Relaxed structures from a DFT study of a C vacancy near the interface of SiO2 on 4H-SiC(1-100)

They can include metastable forms and reference structures, such as a clean host or a free molecule. Learned potentials proposed many of the starting structures, and made any amorphous part.

A periodic cell (C79H4O69Si112, charge +2), relaxed in r2SCAN:
264
Lattice="12.3112 0 0 0 10.0772 0 -0.1149 0.7693 25.09" pbc="T T T"
Si 4.505 5.301 0.14
C 4.607 7.205 0.141
Si 7.622 5.185 0.16
C 7.765 7.084 0.188
C 1.491 7.192 0.229
H 3.037 10.04 0.166
Si 1.478 5.304 0.297
Si 10.752 5.158 0.353
C 10.743 7.045 0.368
C 6.077 4.584 1.041
Si 6.167 7.789 1.017
Si 6.083 2.697 1.127
Si 12.302 2.658 1.148
Si 3.024 2.792 1.107
C 9.131 4.546 1.147
Si 3.054 7.777 1.113
Si 9.199 2.699 1.223
C 12.299 4.546 1.173
C 3.036 4.689 1.178
Si 9.212 7.772 1.179
Si 12.287 7.773 1.173
C 3.045 9.643 1.191
C 12.237 9.65 1.185
C 6.169 9.67 1.152
C 9.193 9.667 1.175
Si 1.5 0.204 2.035
Si 4.59 0.211 2.011
C 1.531 2.099 2.027
C 4.552 2.112 2
Si 7.667 0.179 2.079
Si 10.732 0.192 2.087
C 7.633 2.112 2.067
C 10.747 2.09 2.071
Si 6.001 5.274 2.781
C 6.157 7.124 2.845
Si 9.246 5.249 2.879
Si 12.294 5.218 2.937
Si 3.037 5.27 2.93
C 9.205 7.113 2.95
C 12.288 7.113 2.94
C 3.058 7.152 2.912
Si 7.66 2.56 3.836
Si 1.518 2.713 3.811
Si 4.564 2.71 3.787
Si 10.759 2.704 3.829
C 1.517 4.605 3.842
C 4.609 4.605 3.806
C 10.717 4.594 3.827
Si 7.667 7.741 3.811
Si 10.764 7.743 3.846
Si 1.516 7.761 3.827
Si 4.591 7.768 3.792
C 1.504 9.647 3.817
C 7.671 9.627 3.844
C 10.739 9.631 3.849
C 4.601 9.655 3.799
Si -0.022 0.193 4.728
Si 3.046 0.194 4.704
Si 6.122 0.176 4.714
Si 9.213 0.168 4.74
C 3.051 2.092 4.697
C 6.112 2.103 4.696
C 9.21 2.097 4.723
C 12.286 2.092 4.71
Si 1.513 5.239 5.622
Si 4.587 5.247 5.588
Si 10.757 5.242 5.609
C 1.517 7.132 5.606
C 4.601 7.136 5.57
C 7.673 7.121 5.585
C 10.754 7.126 5.611
Si 7.68 5.277 5.733
C 6.128 4.592 6.447
Si -0.028 2.715 6.492
Si 3.046 2.714 6.478
Si 6.13 2.701 6.483
Si 9.215 2.702 6.518
C 3.062 4.606 6.49
C 9.22 4.594 6.482
C 12.276 4.605 6.498
Si -0.019 7.755 6.516
Si 3.056 7.755 6.494
Si 6.121 7.758 6.487
Si 9.232 7.757 6.507
C -0.026 9.641 6.498
C 3.051 9.642 6.478
C 6.137 9.643 6.48
C 9.215 9.642 6.505
C 4.593 2.087 7.329
C 1.503 2.091 7.36
C 7.668 2.087 7.36
C 10.755 2.096 7.399
Si 1.511 10.273 7.387
Si 4.587 10.268 7.368
Si 7.675 10.268 7.389
Si 10.761 10.274 7.411
C 6.149 7.127 8.243
Si 3.057 5.234 8.291
Si 6.128 5.24 8.263
Si 9.217 5.244 8.301
Si 12.271 5.237 8.294
C -0.033 7.129 8.291
C 3.066 7.127 8.27
C 9.216 7.131 8.27
Si 1.492 2.707 9.142
Si 4.597 2.71 9.096
Si 7.668 2.713 9.146
C 7.661 4.603 9.102
C 4.601 9.625 9.125
C 7.684 9.642 9.15
Si 10.758 2.72 9.204
C 1.496 4.597 9.152
C 4.612 4.601 9.164
C 10.736 4.612 9.214
Si 4.622 7.743 9.157
Si 1.518 7.754 9.168
Si 7.68 7.76 9.168
Si 10.74 7.76 9.201
C 1.506 9.64 9.159
C 10.76 9.647 9.18
C 3.057 2.057 9.92
C 6.113 2.079 9.967
C 9.201 2.088 10.03
Si 3.063 10.236 10.025
Si 6.131 10.272 10.011
C -0.01 2.107 10.114
Si -0.017 10.28 10.101
Si 9.222 10.282 10.064
Si 1.489 5.245 10.932
Si 7.65 5.245 10.866
C 1.523 7.135 10.937
C 4.669 7.121 10.932
C 7.685 7.141 10.94
Si 4.653 5.229 10.999
Si 10.726 5.268 11.039
C 10.716 7.159 10.999
Si 3.041 2.707 11.627
Si 6.069 2.683 11.732
C 3.04 4.596 11.749
Si 9.215 2.692 11.814
C 9.126 4.569 11.783
Si 3.114 7.707 11.788
Si -0.024 7.774 11.823
Si 6.177 7.81 11.844
C 3.078 9.577 11.8
C 6.142 9.682 11.77
C 9.225 9.702 11.845
Si -0.01 2.764 11.945
C 6.21 4.557 11.864
C -0.039 4.658 11.934
Si 9.18 7.826 11.89
C -0.015 9.636 11.888
C 4.519 2.095 12.6
C 7.608 2.122 12.641
C 1.616 2.056 12.659
C 10.74 2.095 12.728
Si 1.572 10.228 12.706
Si 4.595 10.282 12.669
Si 7.652 10.333 12.69
Si 10.766 10.298 12.809
O 8.699 4.953 13.151
O 3.292 6.932 13.235
O 12.242 7.113 13.319
Si 7.158 4.456 13.543
Si 2.997 5.342 13.468
O 6.385 7.494 13.463
O 8.973 7.564 13.514
Si 0.082 5.516 13.632
H 10.671 2.486 13.754
O 7.31 2.841 13.891
O 2.127 2.533 13.954
Si 3.772 2.778 14.143
H 4.631 9.818 14.069
O 1.566 5.253 14.2
O 1.727 9.713 14.228
O 7.609 9.718 14.198
O 4.015 4.406 14.327
Si 7.654 8.088 14.352
O 10.822 9.823 14.37
O 11.371 5.091 14.799
O 6.652 5.133 14.878
O 4.211 2.071 15.498
O 2.792 7.738 15.745
Si 1.758 8.995 15.679
O 7.644 7.804 15.939
Si 11.184 9.405 15.904
O 0.232 8.513 15.962
O 11.012 3.097 16.448
Si 11.326 4.685 16.369
Si 6.108 5.164 16.402
O 5.074 6.411 16.461
O 9.947 8.668 16.601
O 11.511 0.613 16.806
Si 3.986 7.527 16.839
O 2.275 10.098 16.76
Si 4.2 2.836 16.931
O 5.489 3.782 16.967
O 2.954 3.859 17.077
O 0.449 4.935 17.12
O 10.12 5.46 17.093
O 4.62 9.027 17.105
Si 8.501 8.349 17.248
O 7.419 5.271 17.29
Si 11.693 2.037 17.466
O 0.931 2.428 17.709
Si 3.583 10.151 17.732
Si 1.531 3.931 17.818
O 4.167 1.573 17.949
Si 8.801 5.54 18.027
O 7.766 9.641 17.956
O 3.25 7.099 18.226
O 8.674 7.149 18.361
O 11.024 2.152 18.929
O 8.902 4.378 19.175
O 3.181 9.592 19.204
O 1.805 4.345 19.357
Si 8.016 10.213 19.484
Si 3.33 8.013 19.561
O 9.59 9.798 19.608
O 7.889 1.792 19.778
O 4.81 7.772 20.165
Si 8.566 3.245 20.315
O 11.692 8.156 20.336
Si 11.28 2.161 20.526
O 2.089 7.601 20.489
O 7.018 9.323 20.47
Si 10.677 9.38 20.72
Si 1.198 4.339 20.847
O 0.202 3.079 21.015
O 11.542 10.718 21.042
O 9.904 2.781 21.113
O 0.381 5.733 21.064
Si 0.606 7.339 21.055
Si 6.117 8.076 21.052
O 6.945 6.685 21.243
O 7.785 4.17 21.449
O 2.434 4.144 21.926
O 9.686 8.984 21.936
Si 7.805 5.642 22.143
O 9.245 6.419 22.37
O 5.516 8.355 22.535
O 0.603 7.893 22.573
Si 9.385 7.897 23.048
O 2.933 8.966 23.105
Si 2.735 4.503 23.462
Si 1.398 8.796 23.618
Si 4.472 8.942 23.582
O 4.087 5.423 23.741
O 7.307 5.469 23.709
O 0.774 10.314 23.682
O 4.949 10.512 23.74
O 7.642 0.909 23.85
O 10.493 0.879 23.888
O 1.453 5.415 23.903
O 8.014 8.265 23.904
H 10.631 5.467 24.046
O 10.657 8.127 24.046
Si 11.986 1.048 24.547
Si 6.166 1.13 24.532
Si 9.068 1.216 24.579
O 2.864 3.268 24.559
O 5.968 2.741 24.746
O -0.096 2.668 24.763
O 9.068 2.839 24.817

A periodic cell (C79H4O69Si112, charge +2), relaxed in HSE06:
264
Lattice="12.3112 0 0 0 10.0772 0 -0.1149 0.7693 25.09" pbc="T T T"
Si 7.622 5.178 0.171
Si 4.503 5.293 0.153
C 7.769 7.077 0.194
C 1.492 7.184 0.243
C 4.61 7.198 0.153
H 3.038 10.029 0.177
Si 1.478 5.297 0.312
Si 10.748 5.15 0.373
C 10.742 7.037 0.376
Si 6.171 7.779 1.028
Si 6.083 2.688 1.14
Si 3.023 2.786 1.116
C 6.077 4.576 1.051
Si 3.056 7.767 1.124
Si 12.302 2.647 1.161
Si 9.199 2.69 1.238
C 9.126 4.537 1.164
C 12.297 4.536 1.186
C 3.036 4.682 1.19
Si 9.213 7.761 1.193
Si 12.287 7.763 1.184
C 3.046 9.633 1.202
C 12.238 9.64 1.201
C 6.17 9.661 1.166
C 9.194 9.657 1.192
Si 1.502 0.195 2.045
Si 4.591 0.202 2.021
C 1.533 2.089 2.035
C 4.551 2.103 2.007
Si 7.667 0.171 2.09
Si 10.732 0.184 2.099
C 7.633 2.103 2.076
C 10.747 2.081 2.081
Si 5.997 5.268 2.787
Si 9.243 5.241 2.891
Si 12.293 5.209 2.946
Si 3.036 5.262 2.941
C 3.059 7.143 2.92
C 6.159 7.116 2.853
C 12.288 7.103 2.948
C 9.204 7.104 2.961
Si 7.661 2.539 3.842
Si 1.518 2.704 3.815
Si 4.563 2.702 3.79
Si 10.76 2.697 3.834
C 1.517 4.597 3.848
C 4.61 4.597 3.811
C 10.715 4.586 3.832
Si 7.667 7.735 3.817
Si 1.517 7.752 3.832
Si 4.593 7.76 3.796
C 1.504 9.638 3.823
C 4.601 9.646 3.805
Si 10.764 7.734 3.852
C 7.671 9.621 3.852
C 10.739 9.622 3.856
Si -0.022 0.184 4.73
Si 3.047 0.186 4.706
Si 6.121 0.169 4.718
Si 9.215 0.161 4.744
C 3.051 2.084 4.699
C 6.111 2.095 4.696
C 9.211 2.089 4.725
C 12.286 2.084 4.711
Si 1.513 5.231 5.624
Si 4.586 5.24 5.589
Si 10.757 5.235 5.611
C 1.517 7.123 5.608
C 4.602 7.128 5.571
C 7.674 7.114 5.586
C 10.754 7.118 5.614
Si 7.681 5.272 5.732
C 6.13 4.585 6.442
Si -0.027 2.708 6.49
Si 3.046 2.707 6.475
Si 6.13 2.694 6.48
Si 9.216 2.695 6.516
C 3.063 4.598 6.489
C 9.219 4.587 6.478
C 12.275 4.597 6.497
Si -0.019 7.747 6.515
Si 3.057 7.747 6.493
Si 9.231 7.75 6.506
Si 6.122 7.751 6.486
C -0.026 9.633 6.497
C 3.051 9.634 6.477
C 6.137 9.635 6.48
C 9.216 9.634 6.505
C 4.593 2.079 7.322
C 1.502 2.082 7.353
C 7.668 2.079 7.353
C 10.756 2.089 7.393
Si 1.511 10.265 7.384
Si 4.587 10.261 7.364
Si 7.676 10.262 7.385
Si 10.762 10.266 7.407
C 6.149 7.119 8.238
Si 3.056 5.227 8.287
Si 6.127 5.233 8.255
Si 9.218 5.237 8.293
Si 12.27 5.23 8.29
C -0.033 7.121 8.287
C 3.066 7.119 8.267
C 9.216 7.123 8.266
Si 1.492 2.699 9.131
Si 4.596 2.703 9.085
Si 7.668 2.706 9.135
C 1.495 4.589 9.143
C 7.661 4.596 9.09
Si 4.622 7.735 9.149
C 4.601 9.617 9.117
C 7.685 9.635 9.141
Si 10.759 2.712 9.195
C 4.613 4.593 9.154
C 10.735 4.605 9.207
Si 1.518 7.746 9.161
Si 7.68 7.753 9.159
Si 10.74 7.752 9.195
C 1.506 9.632 9.152
C 10.761 9.64 9.174
C 3.057 2.047 9.904
C 6.113 2.071 9.951
C 9.201 2.082 10.015
Si 3.064 10.228 10.014
Si 6.131 10.266 9.997
C -0.009 2.098 10.102
Si -0.016 10.272 10.093
Si 9.223 10.276 10.053
Si 1.485 5.236 10.921
Si 7.65 5.237 10.851
C 1.522 7.127 10.927
C 4.672 7.114 10.922
C 7.684 7.135 10.928
Si 4.653 5.222 10.984
Si 10.722 5.26 11.028
C 10.713 7.152 10.988
Si 3.04 2.699 11.609
Si 6.07 2.676 11.713
C 3.039 4.588 11.729
Si 9.215 2.685 11.796
C 6.21 4.549 11.844
C 9.123 4.564 11.777
Si 3.115 7.698 11.773
Si -0.026 7.764 11.811
Si 6.179 7.808 11.831
C 3.08 9.569 11.785
C 6.143 9.68 11.752
C 9.226 9.699 11.831
Si -0.008 2.753 11.928
C -0.042 4.649 11.921
Si 9.177 7.824 11.875
C -0.014 9.627 11.88
C 1.62 2.051 12.647
C 4.518 2.091 12.579
C 7.608 2.122 12.626
Si 4.596 10.28 12.648
C 10.741 2.088 12.708
Si 1.576 10.221 12.693
Si 7.652 10.333 12.668
Si 10.767 10.293 12.796
O 8.694 4.946 13.124
O 3.291 6.921 13.215
O 12.235 7.099 13.302
Si 2.992 5.335 13.444
O 6.389 7.504 13.449
Si 7.156 4.447 13.518
O 8.969 7.566 13.496
Si 0.08 5.507 13.619
H 10.673 2.478 13.733
O 2.127 2.531 13.921
O 7.315 2.835 13.86
H 4.637 9.824 14.05
Si 3.767 2.778 14.121
O 1.566 5.248 14.175
O 1.742 9.709 14.213
O 7.61 9.725 14.175
O 4.007 4.402 14.304
Si 7.657 8.099 14.333
O 10.825 9.827 14.359
O 6.631 5.122 14.844
O 11.387 5.085 14.801
O 4.203 2.081 15.478
O 2.797 7.738 15.742
Si 1.769 8.998 15.667
O 7.655 7.825 15.92
O 0.241 8.53 15.949
Si 11.19 9.413 15.893
O 11.025 3.096 16.448
Si 11.344 4.68 16.371
Si 6.111 5.16 16.376
O 5.08 6.407 16.455
O 9.957 8.676 16.596
O 2.295 10.096 16.745
O 11.513 0.62 16.793
Si 3.993 7.523 16.831
Si 4.21 2.833 16.916
O 5.495 3.782 16.948
O 2.964 3.844 17.093
O 0.463 4.924 17.123
O 10.141 5.449 17.102
O 4.632 9.019 17.088
O 7.44 5.264 17.233
Si 8.509 8.353 17.234
Si 11.699 2.035 17.465
O 0.935 2.422 17.711
Si 3.603 10.146 17.713
Si 1.539 3.919 17.826
O 4.197 1.562 17.922
Si 8.802 5.533 18.003
O 7.78 9.637 17.96
O 3.264 7.104 18.221
O 8.672 7.14 18.331
O 11.034 2.142 18.926
O 8.869 4.375 19.155
O 3.203 9.598 19.186
O 1.807 4.331 19.365
Si 8.01 10.211 19.49
Si 3.337 8.022 19.552
O 9.577 9.794 19.637
O 7.879 1.79 19.78
O 4.806 7.771 20.172
Si 8.55 3.25 20.304
O 11.695 8.174 20.358
Si 11.272 2.172 20.523
O 2.085 7.631 20.471
O 7.006 9.322 20.468
Si 10.672 9.389 20.742
Si 1.197 4.342 20.853
O 0.186 3.096 21.017
O 11.524 0.658 21.055
O 9.895 2.799 21.091
O 0.4 5.747 21.057
Si 0.615 7.353 21.057
Si 6.108 8.079 21.059
O 6.934 6.691 21.262
O 7.778 4.18 21.442
O 2.424 4.144 21.941
O 9.693 8.978 21.962
Si 7.796 5.643 22.152
O 9.235 6.418 22.381
O 5.505 8.367 22.536
O 0.624 7.889 22.579
Si 9.382 7.889 23.066
O 2.934 8.977 23.133
Si 2.73 4.501 23.476
Si 1.401 8.792 23.635
Si 4.474 8.944 23.597
O 7.311 5.463 23.721
O 0.766 10.303 23.701
O 4.081 5.418 23.756
O 4.955 10.508 23.76
O 7.646 0.903 23.874
O 10.491 0.872 23.914
O 1.452 5.409 23.922
O 8.017 8.253 23.928
H 10.618 5.462 24.066
O 10.65 8.103 24.067
Si 11.984 1.039 24.567
Si 6.171 1.124 24.55
Si 9.068 1.21 24.602
O 2.862 3.267 24.571
O -0.097 2.656 24.78
O 5.971 2.732 24.762
O 9.069 2.83 24.835

A periodic cell (C79H4O69Si112, charge +1, net moment 1 μB), relaxed in HSE06:
264
Lattice="12.3112 0 0 0 10.0772 0 -0.1149 0.7693 25.09" pbc="T T T"
Si 4.498 5.31 0.142
C 4.601 7.222 0.149
Si 7.607 5.188 0.159
C 7.758 7.092 0.192
C 1.484 7.196 0.245
H 3.033 10.045 0.185
Si 1.465 5.306 0.322
Si 10.734 5.164 0.378
C 10.732 7.053 0.379
C 6.048 4.601 1.001
Si 6.16 7.809 1.034
Si 3.022 2.801 1.121
C 9.118 4.551 1.145
Si 3.052 7.779 1.13
Si 6.088 2.722 1.157
Si 12.291 2.657 1.172
C 12.283 4.545 1.191
C 3.028 4.695 1.184
Si 9.2 7.776 1.2
Si 12.277 7.771 1.191
C 3.041 9.646 1.208
C 12.23 9.649 1.21
C 6.171 9.693 1.175
C 9.179 9.676 1.208
Si 9.183 2.709 1.26
Si 4.588 0.221 2.029
C 1.528 2.099 2.036
C 4.549 2.12 2.01
Si 1.497 0.205 2.051
Si 7.659 0.213 2.123
Si 10.722 0.192 2.111
C 10.739 2.088 2.091
C 7.629 2.157 2.137
Si 6.088 5.296 2.757
C 6.137 7.163 2.835
Si 9.143 5.247 2.887
Si 3.052 5.266 2.941
C 3.053 7.149 2.92
Si 12.267 5.209 2.954
C 9.193 7.115 2.956
C 12.28 7.104 2.95
Si 1.518 2.711 3.819
Si 4.579 2.719 3.796
Si 10.747 2.699 3.848
C 1.511 4.601 3.844
C 4.639 4.612 3.792
C 10.67 4.59 3.827
Si 7.652 7.737 3.812
Si 1.512 7.75 3.832
Si 4.592 7.77 3.786
C 1.501 9.64 3.828
C 4.596 9.656 3.81
Si 7.68 2.661 3.937
Si 10.751 7.728 3.851
C 7.668 9.624 3.867
C 10.736 9.615 3.863
Si 3.048 0.192 4.706
Si 6.123 0.177 4.723
Si 12.284 0.183 4.731
C 3.053 2.091 4.698
C 6.107 2.088 4.715
C 12.287 2.084 4.714
Si 9.213 0.156 4.755
C 9.23 2.057 4.755
Si 1.514 5.223 5.62
Si 4.602 5.229 5.576
Si 10.745 5.218 5.612
C 1.516 7.117 5.609
C 4.602 7.12 5.564
C 7.673 7.053 5.564
C 10.752 7.103 5.614
Si 7.698 5.147 5.661
Si -0.027 2.697 6.492
Si 3.049 2.7 6.475
Si 6.122 2.684 6.488
Si 9.23 2.678 6.53
C 3.068 4.591 6.485
C 6.122 4.569 6.463
C 9.239 4.566 6.519
C 12.276 4.587 6.497
Si -0.023 7.735 6.51
Si 3.061 7.737 6.485
Si 6.135 7.718 6.471
Si 9.215 7.714 6.495
C -0.026 9.622 6.499
C 3.051 9.626 6.477
C 6.14 9.612 6.482
C 9.213 9.605 6.512
C 4.589 2.061 7.333
C 1.505 2.072 7.356
C 7.67 2.063 7.36
C 10.765 2.067 7.41
Si 4.591 10.243 7.361
Si 7.675 10.244 7.382
Si 10.759 10.246 7.408
Si 1.512 10.254 7.38
Si 6.131 5.216 8.247
C 6.151 7.103 8.238
Si 3.062 5.215 8.28
Si 9.221 5.217 8.295
Si 12.268 5.216 8.287
C -0.034 7.108 8.288
C 3.068 7.109 8.265
C 9.215 7.105 8.269
Si 1.494 2.687 9.13
Si 4.596 2.691 9.087
Si 7.669 2.692 9.134
C 1.497 4.578 9.143
C 7.662 4.58 9.099
Si 4.626 7.72 9.143
C 4.601 9.602 9.12
C 7.686 9.62 9.146
Si 10.763 2.699 9.2
C 4.614 4.581 9.161
C 10.74 4.591 9.221
Si 1.519 7.733 9.155
Si 7.68 7.736 9.155
Si 10.737 7.736 9.191
C 1.506 9.619 9.153
C 10.762 9.623 9.179
C 3.057 2.034 9.91
C 6.113 2.057 9.956
C 9.203 2.067 10.022
Si 3.065 10.215 10.011
Si 6.132 10.252 9.995
C -0.005 2.085 10.11
Si -0.016 10.259 10.09
Si 9.223 10.262 10.051
Si 7.651 5.223 10.85
Si 1.487 5.224 10.916
C 1.523 7.115 10.926
C 4.672 7.101 10.923
C 7.685 7.121 10.932
Si 4.653 5.208 10.98
Si 10.724 5.246 11.03
C 10.714 7.139 10.992
Si 3.04 2.688 11.61
Si 6.071 2.664 11.712
C 3.038 4.576 11.733
Si 9.215 2.675 11.796
C 6.21 4.537 11.848
C 9.123 4.553 11.784
Si 3.116 7.685 11.769
Si -0.025 7.752 11.807
Si 6.18 7.795 11.829
C 3.08 9.556 11.787
C 6.143 9.668 11.755
C 9.226 9.686 11.834
Si -0.005 2.741 11.929
C -0.038 4.638 11.926
Si 9.177 7.81 11.873
C -0.013 9.615 11.88
C 4.519 2.08 12.583
C 7.608 2.111 12.63
Si 4.596 10.268 12.647
C 1.621 2.04 12.651
C 10.742 2.077 12.711
Si 1.576 10.211 12.688
Si 7.653 10.323 12.666
Si 10.768 10.282 12.792
O 8.694 4.933 13.133
O 3.288 6.911 13.217
O 12.242 7.091 13.303
Si 2.991 5.324 13.441
Si 7.154 4.435 13.516
O 6.389 7.495 13.452
O 8.971 7.556 13.499
Si 0.086 5.498 13.615
H 10.674 2.464 13.737
O 2.128 2.515 13.929
O 7.314 2.823 13.866
Si 3.767 2.768 14.12
H 4.636 9.815 14.05
O 1.568 5.238 14.182
O 1.738 9.703 14.214
O 7.611 9.717 14.176
O 4.004 4.392 14.308
Si 7.659 8.092 14.329
O 10.825 9.82 14.36
O 6.623 5.111 14.842
O 11.389 5.085 14.8
O 4.206 2.081 15.484
O 2.797 7.739 15.745
Si 1.768 8.998 15.665
O 7.658 7.824 15.92
Si 11.191 9.415 15.892
O 0.241 8.53 15.959
Si 11.344 4.686 16.367
Si 6.11 5.16 16.372
O 11.022 3.103 16.452
O 5.082 6.41 16.458
O 9.958 8.684 16.604
O 2.295 10.1 16.74
O 11.516 0.627 16.787
Si 3.993 7.525 16.833
Si 4.208 2.836 16.918
O 5.491 3.788 16.959
O 2.96 3.844 17.099
O 0.462 4.929 17.124
O 10.144 5.461 17.097
O 4.631 9.022 17.091
O 7.443 5.265 17.223
Si 8.507 8.358 17.233
Si 11.694 2.04 17.466
O 0.929 2.428 17.721
Si 3.6 10.149 17.712
Si 1.536 3.925 17.833
O 4.195 1.566 17.925
Si 8.803 5.538 17.996
O 7.778 9.643 17.956
O 3.262 7.107 18.222
O 8.668 7.144 18.328
O 11.021 2.143 18.923
O 8.874 4.377 19.141
O 3.191 9.603 19.182
O 1.802 4.345 19.369
Si 8.004 10.221 19.488
Si 3.329 8.028 19.552
O 9.572 9.804 19.636
O 7.874 1.802 19.769
O 4.799 7.785 20.167
Si 8.543 3.263 20.298
O 11.688 8.187 20.36
Si 11.262 2.181 20.521
O 2.074 7.636 20.464
O 6.994 9.34 20.46
Si 10.663 9.4 20.747
Si 1.187 4.357 20.857
O 0.174 3.11 21.004
O 11.518 0.669 21.052
O 9.885 2.808 21.086
O 0.386 5.761 21.052
Si 0.606 7.367 21.063
Si 6.096 8.099 21.063
O 6.924 6.712 21.252
O 7.771 4.204 21.419
O 2.404 4.156 21.946
O 9.684 8.998 21.963
Si 7.795 5.667 22.14
O 9.233 6.443 22.352
O 5.487 8.398 22.53
O 0.625 7.906 22.579
Si 9.375 7.904 23.068
O 2.924 9.009 23.133
Si 2.71 4.521 23.484
Si 1.395 8.809 23.646
Si 4.464 8.972 23.608
O 4.046 5.456 23.735
O 7.315 5.484 23.697
O 0.747 10.315 23.703
O 4.956 10.534 23.767
O 7.64 0.913 23.879
O 10.477 0.886 23.926
O 1.422 5.415 23.927
O 8.008 8.261 23.92
H 10.63 5.498 24.062
O 10.643 8.115 24.065
Si 11.971 1.049 24.581
Si 6.171 1.149 24.567
Si 9.055 1.224 24.624
O 2.859 3.284 24.57
O -0.107 2.666 24.788
O 5.988 2.756 24.777
O 9.048 2.841 24.857
